DFT results

crystal	space group	case	method	remark	result
monoclinic Cu2ZnSiTe2Se2	C2	-	r2SCAN	-	ΔHf -0.34 eV/atom
rhombohedral ZnInAsSe	R3m	-	HSE06	-	ΔHf -0.56 eV/atom
Y2Hf2O7 pyrochlore	-	-	HSE06	-	theoretical Eg 4.77 eV
tetragonal platinum antimonide Pt8Sb	I4/mmm	(301) surface	r2SCAN	on (301), next to Pt	activation barrier Ea for H2O(ads) dissociation calculated with the r2SCAN functional 0.86 eV; kinetic barrier to dissociative adsorption of H2O gas with the r2SCAN meta-GGA 0.47 eV; adsorption energy ΔE_ads of H2O dissociated into neighboring fragments, calculated with r2SCAN 0.30 eV; ETS for H2O dissociation in r2SCAN 0.469 eV
Nb7Si8O28(AsO4)	Fmm2	-	r2SCAN	-	shear modulus μ 88 GPa; E-modulus 230 GPa
monoclinic potassium vanadium oxide KV4O9	Pc	-	r2SCAN+U	-	volumetric strain ΔV/V0 due to filling with Li 6.7 %; mean lithium intercalation potential 3.30 V; decomposition energy after filling with lithium (negative if stable) 24 meV per atom; avg. E_bind per interstitial Li atom 3.30 eV
cubic aluminum selenide Al5Se8	F-43m	-	PBEsol	-	total magnetic moment per atom 0.00 μB/atom
cubic calcium magnesium oxide Ca3MgO4	Pm-3m	-	r2SCAN	-	average volume per atom 12.8 Å^3/atom
monoclinic MgSi16O32	P2/m	-	r2SCAN	-	total magnetic moment per atom 0.00 μB/atom
triclinic magnesium mercury osmium sulfide Mg8Hg3OsS12	P1	-	r2SCAN	-	ΔHf -1.03 eV/atom
tetragonal potassium mercury oxide K2HgO2	I4/mmm	-	G0W0 from r2SCAN (with r2SCAN's spin-orbit coupling added)	-	theoretical direct bandgap Eg,dir (G0W0 with SOC) 4.50 eV; theoretical G₀W₀+SOC gap difference Eg(direct) − Eg(fundamental) 0.32 eV
hexagonal calcium gold arsenide CaAuAs	P6_3/mmc	-	r2SCAN	-	shear modulus μ 32 GPa; E-modulus 83 GPa
orthorhombic magnesium tantalum nitride Mg2TaN3	Cmc2_1	(100) surface	r2SCAN	-	ionization potential (IP) 4.90 eV
tetragonal LaRuSiN	P4/nmm	(101) surface	r2SCAN	-	surface energy γ 0.14 J/m^2
cubic copper gallium oxide Cu6GaO8	Fm-3m	(111) surface	r2SCAN	-	E_ads(H) from r2SCAN -1.77 eV; CH3 adsorption energy (r2SCAN) -0.47 eV; ΔE(H*) − ΔE(CH3*) computed with r2SCAN -1.30 eV
orthorhombic barium lanthanum copper selenide BaLaCuSe3	Pnma	-	HSE06 with spin-orbit coupling where it matters, averaged at 300 K, over all directions	-	average effective mass of holes with the HSE06 hybrid functional 1.08 m_e